Si-I, interstitial Si (Si$_{\mathrm{i}}$), charge +1, spin 1/2, about C3v symmetry, nucleus: Si with 5 Si at 2.35 to 2.47 Å, 2.41 Å from the atom with the most spin, mean of 3 alike / HSE06 (remark: this charge is never the stable one; the isotropic part lacks core polarization) / Fermi-contact hyperfine coupling a for silicon-29 -42.1 MHz / A$_{dip}$(²⁹Si) (A∥ = A$_{iso}$ + 2A_dip) -3.26 MHz
amorphous InGaZnO_x (In/Ga/Zn molar ratio 3/1/1), O atom (bonded to 3 In; to 4 In without the defect; 3.31 Å from the defect) at an O vacancy (charge +2; the missing O was bonded to 3 In and 1 Ga; nearest metals Ga at 2.1 Å, In at 2.5 Å, In at 2.5 Å, In at 2.7 Å and In at 3.3 Å) / r2SCAN (remark: such values missed their lab check; a learned potential made the glass) / ¹⁷O quadrupolar coupling constant C_Q 4.26 MHz / asymmetry parameter of the nuclear quadrupole interaction 0.86
Mo (Im-3m), step along [1-10] on the (110) surface, unreconstructed, one layer high, from the vicinal (7 7 -2) surface with terraces 10.9 Å wide / r2SCAN+rVV10 on rescaled PBEsol geometries (remark: this method missed its lab check) / ledge formation energy per edge repeat unit 876 meV / step line energy 196.8 meV/Å
SiHF$_3$(ads) on NbSi$_2$(10-12) with Si termination / detailed balance with unit sticking on r2SCAN+rVV10//rev-vdW-DF2 (remark: the same calculation in rev-vdW-DF2 missed its lab check on binding energies; some starts fell apart, so it may be short-lived) / log10(k$_{des}$/s⁻¹) at 200 °C 12.9 / log10(k$_{des}$/s⁻¹) at 300 °C 13.1 / log10(k$_{des}$/s⁻¹) at 400 °C 13.3
diamond-cubic Ge (Fd-3m), Zn interstitial (Zn$_{\mathrm{i}}$), lowest-energy configuration for each charge state / DD-r2SCAN / diagonal component of the isotropic elastic dipole tensor, P$_{11}$ = P$_{22}$ = P$_{33}$ (charge state +2, E$_F$ at VBM, positive for lattice expansion) 7.8 eV
bare Cu(111), HfI4 adsorbed, 0.88 nm² cell, gas at 10 Pa / transition-state theory on rev-vdW-DF2//r2SCAN+rVV10 (remark: this method missed its lab check on desorption) / log10 of the equilibrium fractional coverage of the molecular (non-dissociated) precursor state at 250 °C, ignoring its reactions 0.0
amorphous SiO$_2$ with 4.1 OH per 100 Å² of surface, reaction O-H* + HfCp(NMe2)3 → O-Hf(C5H5)(NMe2)2* + HNMe2 (HfCp(NMe2)3 = (cyclopentadienyl)tris(dimethylamido)hafnium) at a full inhibitor layer of (dimethylamino)trimethylsilane (bound by SiMe3(NMe2) + H* → SiC3H9* + C2H7N; 2.8 per nm²), 1.45 nm² of surface per supercell / ωB97M-V//r2SCAN+rVV10 (remark: not checked against measurements; a spectator ligand has slipped on or left its metal; one patch of a glass that a learned potential made; the slab has a lower form) / ΔE$_r$ for forming the adsorbed products from the non-interacting reactants 0.85 eV
gas-phase dissociation CoMe(CO)3 → Co(CO)3 + CH3 / B2GP-PLYP-D3(BJ)//ωB97X-D3(BJ) (remark: not checked against measurements; the double hybrid and the other functionals disagree; a ground state's spin is unsure; spin-contaminated) / bond dissociation energy at 0 K 2.89 eV
Pb$_2$Mg$_2$Ba (P4/nmm), r2SCAN lattice parameters and atomic positions / LAK / ρλ along the a axis at constant λ 20.8 ×10⁻¹⁶ Ω m² / ρ₀λ product along c (constant mean free path approximation) 314 ×10⁻¹⁶ Ω m² / resistivity × mean free path (constant MFP, based on direction-averaged conductivity) 30.2 ×10⁻¹⁶ Ω m²
the aqueous equilibrium [In(H2O)6]³⁺ + C2H3N3 ⇌ [In(C2H3N3)(H2O)5]³⁺ + H2O, ligand, in any protonation state: 1,2,4-triazole / DLPNO-CCSD(T)/CBS//B3LYP-D4 plus ωB97M-V/SMD solvation with no outer waters (remark: the same calculation in ωB97M-V/SMD missed its lab check; the method's mean absolute error on like measurements is 9.5 log units) / log K for binding at 25 °C 1.7
an isolated pair of neutral He and Hg atoms, lowest electronic state found / scalar-relativistic r2SCAN / HOMO eigenvalue at an interatomic distance of 2.4 Å -6.77 eV / HOMO eigenvalue at an interatomic distance of 2.6 Å -6.86 eV / HOMO eigenvalue at an interatomic distance of 2.8 Å -6.92 eV / HOMO eigenvalue at an interatomic distance of 3 Å -6.96 eV
bare, unpassivated (001) surface of the C54 polymorph of TiSi$_2$, P atom (in PH2; bonded to 2 H, and to Si and Ti of the surface) of reacted PH3 (split into PH2 (on Si and Ti) and H (on Si and Ti)), adsorbed at a surface density of 0.64 × 10¹⁴ per cm² / r2SCAN+rVV10 (remark: the thin slab distorts; the surface is metastable, as it has a lower form; other products may be lower) / bonded P–H distance 1.42 angstrom / P–Si bond length to the surface 2.29 angstrom / P–Ti bond length to the surface 2.55 angstrom / height above the topmost non-hydrogen atom of the adsorbate-free surface 1.9 angstrom